DFT results

At the PW6B95-D3(BJ)//ωB97X-D3(BJ) level, the reactant complex of the gas-phase abstraction Mo((CH3)3CN)2Cl2 + OH → Mo(CH3C(CH2)(CH3)N)((CH3)3CN)Cl2 + H2O (doublet) (remark: not checked against measurements) shows an enthalpy at 298 K relative to the separated reactants of -126.6 kJ/mol.
According to rev-vdW-DF2, NiCp adsorbed on Si-terminated NiSi2(111) precovered with 15.6 Si per nm² (1.15 nm² cell) (remark: this method missed its lab check on clean surfaces) has a formation energy (against Ni(s), CH4(g) and H2(g)) of 5.08 eV and a change in adsorption energy from the clean surface (positive if weaker) of 0.45 eV.